compound, symmetry, theory, remark, result
Rb2Zn5Sb4, Cmcm, r²SCAN+rVV10, -, per-atom electron population of the occupied Sb(5p) states 4.6; centroid of the occupied Sb 5p PDOS (EF = 0) -2.59 eV
Ag₄GeTe₃, Cc, r²SCAN+rVV10, -, bulk/shear modulus ratio 3.49; longitudinal sound velocity 2.77 km/s; transverse sound velocity 1.26 km/s; average sound speed v_avg 1.42 km/s; characteristic Debye temperature Θ 143 K; κ_min 0.34 W m-1 K-1
Mo₃S₇Cl₄, P2₁/c, r²SCAN+rVV10, -, per-atom electron population of the occupied Mo(4d) states 5.0; per-atom electron population of the occupied S(3p) states 4.1; occupied S 3p band centre relative to the VBM -3.79 eV; per-atom electron population of the occupied Cl(3p) states 5.4; occupied Cl 3p band centre relative to the VBM -2.56 eV
C₁₃H₁₀I₂N₂O, C2/c, r²SCAN+rVV10, -, hole mass 11° off [101] 1.4 m_0; hole effective mass along [010] 13 m_0; effective mass of holes at 27° to the c-axis 20 m_0
Ga₈Cu₃Pd, Pm3̄m, DFT (r2SCAN), "metallic, and in good metals electrons carry most of the heat", bulk/shear modulus ratio 3.02; longitudinal sound velocity 4.36 km/s; transverse sound velocity 2.09 km/s; average sound speed v_avg 2.35 km/s; characteristic Debye temperature Θ 276 K; κ_min 0.74 W m-1 K-1
Ag₂SbTe₂, P1̄, hybrid DFT (HSE06), -, calculated minimum direct band gap 0.48 eV; calculated electronic band gap Eg with SOC included 0.25 eV; calculated minimum direct band gap with spin-orbit coupling 0.40 eV
MoPd6In, P4/mmm, DFT (r2SCAN), -, per-atom electron population of the occupied In(5p) states 1.9; centroid of the occupied In 5p PDOS (EF = 0) -3.99 eV
MgCa₂N, R3̄m, DFT (r2SCAN), -, spectral position of the reflectivity minimum 400 nm; minimum reflectance of the dip 33 %